DFT results

Q: What does LDA give for Hf0.5Zr0.5O2:Ge (Pca2₁, Ge on 9.38% of cation sites) (zero stress, single Zr15Hf14Ge3O64 SQS, single domain, axis 1 ∥ long axis, axis 3 ∥ P (fluorite reference)) (remark: not checked against measurements)?
A: The elastic modulus C44 is 78 GPa, the elastic modulus C55 is 67 GPa and the elastic modulus C66 is 111 GPa.

Task: estimate the HSE06 result for polar orthorhombic (Pca21) HfO2 with La on 6.25% of the cation sites and Nb on 6.25% of the cation sites (stress-free, one quasi-random Hf28La2Nb2O64 cell, single domain, axis 1 the long one and 3 along the polarization as counted from fluorite) (remark: not checked against measurements).
Answer: elastic modulus C44 91 GPa, elastic modulus C55 78 GPa and elastic modulus C66 120 GPa

Q: What does r2SCAN give for Mg-doped polar orthorhombic ZrO2 (Pca2₁) with Mg on 3.12% of cation sites and charge-compensating vacancies on 1.56% of O sites ((001) film, -3% biaxial strain, Zr31MgO63 SQS cell, single domain, axis 1 = long axis, axis 3 ∥ P (fluorite reference)) (remark: not checked against measurements)?
A: The elastic modulus C44 is 84 GPa, the elastic modulus C55 is 93 GPa and the elastic modulus C66 is 137 GPa.

Q: What does LDA give for Al-doped polar orthorhombic Hf0.5Zr0.5O2 (Pca2₁) with Al on 6.25% of cation sites and charge-compensating vacancies on 1.56% of O sites ((001) film, 0% biaxial strain, Hf15Zr15Al2O63 SQS cell, single domain, axis 1 = long axis, axis 3 ∥ P (fluorite reference)) (remark: not checked against measurements)?
A: The elastic modulus C44 is 73 GPa, the elastic modulus C55 is 69 GPa and the elastic modulus C66 is 111 GPa.

Task: estimate the LDA result for polar orthorhombic (Pca21) ZrO2 with Gd on 6.25% of the cation sites and compensating vacancies on 1.56% of the O sites ((001) film at +1% biaxial strain, one quasi-random Zr30Gd2O63 cell, single domain, axis 1 the long one and 3 along the polarization as counted from fluorite) (remark: not checked against measurements).
Answer: elastic modulus C44 74 GPa, elastic modulus C55 75 GPa and elastic modulus C66 106 GPa

Task: estimate the PBEsol result for Er-doped polar orthorhombic ZrO2 (Pca2₁) with Er on 6.25% of cation sites and charge-compensating vacancies on 1.56% of O sites ((111) film, 0% biaxial strain, Zr30Er2O63 SQS cell, single domain, axis 1 = long axis, axis 3 ∥ P (fluorite reference)) (remark: not checked against measurements).
Answer: elastic modulus C44 76 GPa, elastic modulus C55 73 GPa and elastic modulus C66 106 GPa

Q: What does r2SCAN+rVV10 give for Hf0.5Zr0.5O2 in the polar orthorhombic Pca2_1 phase ((001) film, -3% biaxial strain, Hf16Zr16O64 SQS cell, single domain, axis 1 = long axis, axis 3 ∥ P (fluorite reference)) (remark: not checked against measurements)?
A: The elastic modulus C44 is 99 GPa, the elastic modulus C55 is 113 GPa and the elastic modulus C66 is 163 GPa.

Q: What does r2SCAN+rVV10 give for HfO2:Ce (Pca2₁, Ce on 6.25% of cation sites) ((001) film, +1% biaxial strain, Hf30Ce2O64 SQS cell, single domain, axis 1 = long axis, axis 3 ∥ P (fluorite reference)) (remark: not checked against measurements)?
A: The elastic modulus C44 is 93 GPa, the elastic modulus C55 is 85 GPa and the elastic modulus C66 is 123 GPa.

Q: What does HSE06 give for polar orthorhombic (Pca21) ZrO2 with Se on 6.25% of the anion sites (zero stress, Zr32O60Se4 supercell, single domain, axis 1 ∥ long axis, axis 3 ∥ P (fluorite reference)) (remark: not checked against measurements)?
A: The elastic modulus C44 is 49 GPa, the elastic modulus C55 is 68 GPa and the elastic modulus C66 is 95 GPa.

Task: estimate the PBEsol result for HfO2:Si (Pca2₁, Si on 6.25% of cation sites) ((111) film, +2% biaxial strain, Hf30Si2O64 SQS cell, single domain, axis 1 = long axis, axis 3 ∥ P (fluorite reference)) (remark: not checked against measurements; the polar phase is strongly distorted).
Answer: elastic modulus C44 75 GPa, elastic modulus C55 -20 GPa and elastic modulus C66 79 GPa

Q: What does LDA give for Gd-doped polar orthorhombic HfO2 (Pca2₁) with Gd on 6.25% of cation sites and charge-compensating vacancies on 1.56% of O sites ((111) film, -3% biaxial strain, Hf30Gd2O63 SQS cell, single domain, axis 1 = long axis, axis 3 ∥ P (fluorite reference)) (remark: not checked against measurements)?
A: The elastic modulus C44 is 89 GPa, the elastic modulus C55 is 90 GPa and the elastic modulus C66 is 133 GPa.

Q: What does HSE06 give for polar orthorhombic (space group No. 29) Hf0.5Zr0.5O2 with La on 6.25% of cation sites, compensating V_O on 1.56% and uncompensated V_O on 3.12% of O sites (zero stress, single Hf15Zr15La2O61 SQS, single domain, axis 1 ∥ long axis, axis 3 ∥ P (fluorite reference)) (remark: not checked against measurements)?
A: The elastic modulus C44 is 88 GPa, the elastic modulus C55 is 74 GPa and the elastic modulus C66 is 107 GPa.

Task: estimate the LDA result for polar orthorhombic (Pca21) Hf0.5Zr0.5O2 with Mn on 3.12% of the cation sites and compensating vacancies on 1.56% of the O sites (stress-free, one quasi-random Zr16Hf15MnO63 cell, single domain, axis 1 the long one and 3 along the polarization as counted from fluorite) (remark: not checked against measurements).
Answer: elastic modulus C44 83 GPa, elastic modulus C55 88 GPa and elastic modulus C66 125 GPa

Task: estimate the HSE06 result for polar orthorhombic (Pca21) Hf0.5Zr0.5O2 with La on 3.12% of the cation sites and Ta on 3.12% of the cation sites (stress-free, one quasi-random Hf15Zr15LaTaO64 cell, single domain, axis 1 the long one and 3 along the polarization as counted from fluorite) (remark: not checked against measurements).
Answer: elastic modulus C44 92 GPa, elastic modulus C55 81 GPa and elastic modulus C66 123 GPa

Task: estimate the LDA result for Ga-doped polar orthorhombic Hf0.5Zr0.5O2 (Pca2₁) with Ga on 12.5% of cation sites and charge-compensating vacancies on 3.12% of O sites ((001) film, 0% biaxial strain, Hf14Zr14Ga4O62 SQS cell, single domain, axis 1 = long axis, axis 3 ∥ P (fluorite reference)) (remark: not checked against measurements).
Answer: elastic modulus C44 70 GPa, elastic modulus C55 58 GPa and elastic modulus C66 83 GPa

Task: estimate the r2SCAN result for ZrO2:(Al,F) in the polar Pca2₁ phase, 3.12% cation-site Al and 1.56% anion-site F (zero stress, single Zr31AlO63F SQS, single domain, axis 1 ∥ long axis, axis 3 ∥ P (fluorite reference)) (remark: not checked against measurements).
Answer: elastic modulus C44 83 GPa, elastic modulus C55 75 GPa and elastic modulus C66 112 GPa

Task: estimate the r2SCAN+rVV10 result for orthorhombic Pca2_1 Hf0.5Zr0.5O2 with Y and Gd on 3.12% and 3.12% of the cation sites and compensating V_O on 1.56% of the O sites (zero stress, single Hf15Zr15YGdO63 SQS, single domain, axis 1 ∥ long axis, axis 3 ∥ P (fluorite reference)) (remark: not checked against measurements).
Answer: elastic modulus C44 87 GPa, elastic modulus C55 83 GPa and elastic modulus C66 118 GPa

Q: What does LDA give for Ga-doped polar orthorhombic ZrO2 (Pca2₁) with Ga on 6.25% of cation sites and charge-compensating vacancies on 1.56% of O sites ((111) film, +2% biaxial strain, Zr30Ga2O63 SQS cell, single domain, axis 1 = long axis, axis 3 ∥ P (fluorite reference)) (remark: not checked against measurements)?
A: The elastic modulus C44 is 65 GPa, the elastic modulus C55 is 41 GPa and the elastic modulus C66 is 90 GPa.

Q: What does PBEsol give for La-doped polar orthorhombic Hf0.5Zr0.5O2 (Pca2₁) with La on 6.25% of cation sites and charge-compensating vacancies on 1.56% of O sites ((001) film, 0% biaxial strain, Hf15Zr15La2O63 SQS cell, single domain, axis 1 = long axis, axis 3 ∥ P (fluorite reference)) (remark: not checked against measurements)?
A: The elastic modulus C44 is 81 GPa, the elastic modulus C55 is 76 GPa and the elastic modulus C66 is 108 GPa.

Task: estimate the LDA result for ZrO2:Ti (Pca2₁, Ti on 6.25% of cation sites) ((001) film, -1% biaxial strain, Zr30Ti2O64 SQS cell, single domain, axis 1 = long axis, axis 3 ∥ P (fluorite reference)) (remark: not checked against measurements).
Answer: elastic modulus C44 86 GPa, elastic modulus C55 95 GPa and elastic modulus C66 138 GPa

Task: estimate the r2SCAN result for polar orthorhombic (Pca21) Hf0.5Zr0.5O2 with Y on 6.25% of the cation sites, Gd on 6.25% of the cation sites and compensating vacancies on 3.12% of the O sites (stress-free, one quasi-random Hf14Zr14Y2Gd2O62 cell, single domain, axis 1 the long one and 3 along the polarization as counted from fluorite) (remark: not checked against measurements).
Answer: elastic modulus C44 74 GPa, elastic modulus C55 60 GPa and elastic modulus C66 97 GPa

Task: estimate the LDA result for HfO2:Ce (Pca2₁, Ce on 12.5% of cation sites) ((111) film, 0% biaxial strain, Hf28Ce4O64 SQS cell, single domain, axis 1 = long axis, axis 3 ∥ P (fluorite reference)) (remark: not checked against measurements).
Answer: elastic modulus C44 89 GPa, elastic modulus C55 88 GPa and elastic modulus C66 125 GPa

Task: estimate the r2SCAN+rVV10 result for Ca-doped polar orthorhombic ZrO2 (Pca2₁) with Ca on 6.25% of cation sites and charge-compensating vacancies on 3.12% of O sites (zero stress, single Zr30Ca2O62 SQS, single domain, axis 1 ∥ long axis, axis 3 ∥ P (fluorite reference)) (remark: not checked against measurements; the polar phase is strongly distorted).
Answer: elastic modulus C44 69 GPa, elastic modulus C55 58 GPa and elastic modulus C66 82 GPa

Q: What does PBEsol give for Al-doped polar orthorhombic HfO2 (Pca2₁) with Al on 12.5% of cation sites and charge-compensating vacancies on 3.12% of O sites ((001) film, -2% biaxial strain, Hf28Al4O62 SQS cell, single domain, axis 1 = long axis, axis 3 ∥ P (fluorite reference)) (remark: not checked against measurements; a more distorted form of the stress-free polar phase is lower)?
A: The elastic modulus C44 is 81 GPa, the elastic modulus C55 is 51 GPa and the elastic modulus C66 is 113 GPa.

Q: What does r2SCAN+rVV10 give for Y-doped polar orthorhombic ZrO2 (Pca2₁) with Y on 18.8% of cation sites and charge-compensating vacancies on 4.69% of O sites (zero stress, single Zr26Y6O61 SQS, single domain, axis 1 ∥ long axis, axis 3 ∥ P (fluorite reference)) (remark: not checked against measurements; the polar phase is strongly distorted; a more distorted form of the stress-free polar phase is lower)?
A: The elastic modulus C44 is 64 GPa, the elastic modulus C55 is 56 GPa and the elastic modulus C66 is 74 GPa.

Q: What does LDA give for Hf0.5Zr0.5O2:Ge (Pca2₁, Ge on 6.25% of cation sites) (zero stress, single Hf15Zr15Ge2O64 SQS, single domain, axis 1 ∥ long axis, axis 3 ∥ P (fluorite reference)) (remark: not checked against measurements)?
A: The elastic modulus C44 is 84 GPa, the elastic modulus C55 is 80 GPa and the elastic modulus C66 is 120 GPa.

Q: What does r2SCAN+rVV10 give for orthorhombic Pca2_1 HfO2 with Gd and Ce on 12.5% and 6.25% of the cation sites and compensating V_O on 3.12% of the O sites (zero stress, single Hf26Gd4Ce2O62 SQS, single domain, axis 1 ∥ long axis, axis 3 ∥ P (fluorite reference)) (remark: not checked against measurements; the polar phase is strongly distorted)?
A: The elastic modulus C44 is 74 GPa, the elastic modulus C55 is 66 GPa and the elastic modulus C66 is 76 GPa.

Task: estimate the HSE06 result for In-doped polar orthorhombic Hf0.5Zr0.5O2 (Pca2₁) with In on 18.8% of cation sites and charge-compensating vacancies on 4.69% of O sites (zero stress, single Hf13Zr13In6O61 SQS, single domain, axis 1 ∥ long axis, axis 3 ∥ P (fluorite reference)) (remark: not checked against measurements; the polar phase is strongly distorted; a more distorted form of the stress-free polar phase is lower).
Answer: elastic modulus C44 60 GPa, elastic modulus C55 51 GPa and elastic modulus C66 79 GPa

Q: What does r2SCAN give for polar orthorhombic (Pca21) HfO2 with Al on 6.25% of the cation sites and Ta on 6.25% of the cation sites ((001) film, 0% biaxial strain, Hf28Al2Ta2O64 SQS cell, single domain, axis 1 = long axis, axis 3 ∥ P (fluorite reference)) (remark: not checked against measurements)?
A: The elastic modulus C44 is 91 GPa, the elastic modulus C55 is 72 GPa and the elastic modulus C66 is 121 GPa.

Q: What does LDA give for ZrO2 in the polar orthorhombic Pca2_1 phase ((111)-oriented film, ε = -3% (biaxial), monodomain, x1 along the long cell axis, x3 along P referenced to fluorite) (remark: not checked against measurements)?
A: The elastic modulus C44 is 91 GPa, the elastic modulus C55 is 105 GPa and the elastic modulus C66 is 143 GPa.

Task: estimate the r2SCAN+rVV10 result for Sr-doped polar orthorhombic Hf0.5Zr0.5O2 (Pca2₁) with Sr on 3.12% of cation sites and charge-compensating vacancies on 1.56% of O sites ((111) film, +2% biaxial strain, Zr16Hf15SrO63 SQS cell, single domain, axis 1 = long axis, axis 3 ∥ P (fluorite reference)) (remark: not checked against measurements).
Answer: elastic modulus C44 81 GPa, elastic modulus C55 67 GPa and elastic modulus C66 101 GPa

Task: estimate the HSE06 result for orthorhombic Pca2_1 Hf0.5Zr0.5O2 with Al and Ce on 6.25% and 3.12% of the cation sites and compensating V_O on 1.56% of the O sites (zero stress, single Zr15Hf14Al2CeO63 SQS, single domain, axis 1 ∥ long axis, axis 3 ∥ P (fluorite reference)) (remark: not checked against measurements).
Answer: elastic modulus C44 83 GPa, elastic modulus C55 60 GPa and elastic modulus C66 105 GPa